{"compound": "BaBiCs", "space_group": "#62", "method": "r2SCAN+rVV10", "theoretical derivative of the energy gap with respect to ln V [eV]": -2.61, "pressure coefficient of the energy gap (dE_g/dp) [meV per GPa]": 155.6, "theoretical volume deformation potential of the minimum direct band gap [eV]": -2.61}
{"compound": "OPb", "space_group": "#31", "method": "r2SCAN+rVV10, at 0 K, by one route", "Psp [μC/cm²]": 45.5}
{"compound": "PrNi5As3", "space_group": "Cmcm", "method": "a learned potential, quasi-harmonic to first order, on a structure that the potential relaxed and DFT didn't", "orientationally averaged coefficient of linear thermal expansion α at 300 K from a machine-learned interatomic potential [×10⁻⁶ K⁻¹]": 11.6, "MLIP-predicted mode-averaged Gruneisen parameter at T = 300 K": 1.93, "thermal pressure coefficient at 300 K from a machine-learning potential [MPa/K]": 5.10, "lattice thermal expansion coefficient (1/a)(da/dT) at 300 K with an ML potential [×10⁻⁶ K⁻¹]": 19.8, "coefficient of thermal expansion in the b direction at 300 K calculated with a machine learning interatomic potential [×10⁻⁶ K⁻¹]": 10.1, "αc (300 K, MLIP) [×10⁻⁶ K⁻¹]": 4.8}
{"compound": "Cu2PSiTi2", "space_group": "#26", "method": "DFT (r2SCAN)", "formation energy from the elements [eV per atom]": -0.69}